- CaWF6 in Fm-3m: PET-MAD-S 1.6 (machine-learned potential) formation energy -3.11 eV/atom
- MgHgZn2TeSe3 in Cm: PBEsol electron effective mass 0.09 m_e
- Sc2InTe in R3m: mBEEF volume 25.5 Å³/atom
- ZrMo2O8 in C2/m: HSEsol calculated band gap 4.25 eV
- C14H14Cl2N2O4Pt in C2/c, under an applied pressure of 4.5 GPa: DD-r²SCANH calculated smallest direct gap 4.684 eV
- Sr2BiI in Imma: r2SCAN formation energy -1.50 eV/atom
- LaYO2Te in I4mm, -2.4% biaxial strain in the (001) plane: r²SCANh calculated smallest direct gap 3.157 eV
- CoPd5 in R32: PBEsol magnetic moment 0.65 μB/atom
- SnP2O6F2 in P-3: rev-vdW-DF2 volume 13.5 Å³/atom
- CaScAu in P-62m: PBEsol volume 23.8 Å³/atom
- ThCr2Si2-type BaPd2As2 in I4/mmm: PET-OMAD-S (machine-learned potential) (remark: without LO-TO splitting) highest zone-center phonon 179 cm-1
- FeNi9Zn2 in P4/mmm, under an applied pressure of 5 GPa: PET-OMat-S (machine-learned potential) volume 10.9 Å³/atom
- NbSn3S5Se3 in Cm, under an applied pressure of 2 GPa: LDA density of states within about 0.4 eV of the Fermi level 0.313 states/eV per atom
- Sc5Sb in Cmmm: r2SCAN volume 23.5 Å³/atom
- Na4Ag2I5Cl in C2/m: r2SCAN calculated smallest direct gap 3.078 eV
- SbAs3Se6 in P2_1/m, under uniaxial strain of -0.8% in the [100] direction: PET-OMAD-S+D3(BJ) (machine-learned potential) energy relative to the unstrained cell 0.221 meV/atom, uniaxial stress, positive in tension -0.395 GPa
- WAu7 in Fm-3m: PBEsol formation energy 0.36 eV/atom
- SrLiP in P6_3/mmc: WC formation energy -1.09 eV/atom
- Cu3Ti-type Cu3Sn: PET-OMat-S (machine-learned potential) formation energy 0.00 eV/atom [measured: formation enthalpy = -32.8 kJ/mol, or -0.085 eV/atom (orthorhombic Cu3Ti type)]
- La2GaAl4Si in Amm2: MS0 formation energy -0.49 eV/atom
- InAl3N2Sb2 in Cmm2: BEEF-vdW density of states within about 0.2 eV of the Fermi level 0.268 states/eV per atom
- TaIr5 in C2/m: LDA formation energy -0.37 eV/atom
- W2NiPt in Cmcm: HSE06 density of states within about 0.4 eV of the Fermi level 0.578 states/eV per atom
- Na5NpO6 in C2/m: r2SCAN static dielectric constant 11.2
- Zr4SiN5 in R-3m, under an applied pressure of 6 GPa: LDA density of states within about 0.2 eV of the Fermi level 0.337 states/eV per atom
- CH8N4O4Te in P-1, ε_biax = +1% in the (100) plane: HSE06+D3(BJ) electron effective mass 0.96 m_e
- wurtzite-derived β-CuGaO2, [001] axis strained by -2.4%, remaining dimensions unchanged: r2SCAN onset of strong absorption (10 per μm) 2.256 eV, reflectance at 589 nm 15.86 %, refractive index at 589 nm 2.219, extinction coefficient at 589 nm 0.433, refractive index at 193 nm 1.905, extinction coefficient at 193 nm 0.672
- MgLaAgPb2 in I-4m2: PBEsol formation energy -0.30 eV/atom
- Fe2Sb3 in R-3c, ε_biax = -1.5% in the (0001) plane: rVV10 calculated band gap 0.00 eV
- antiperovskite Ni3GaC: PBEsol bulk modulus 223 GPa
- Ba2PrRuO6 in P4/mmm: MACE-MPA-0 (machine-learned potential) shear modulus (Hill average) 58.48 GPa, Young's modulus (Hill average) 150.0 GPa, elastic constant C11 201.7 GPa, elastic constant C12 104.3 GPa, elastic constant C13 59.11 GPa, elastic constant C33 192.2 GPa
- MnSi2 in P4/mmm: PET-OMat-S (machine-learned potential) lowest optical phonon at the zone centre (negative if imaginary) 165.0 cm⁻¹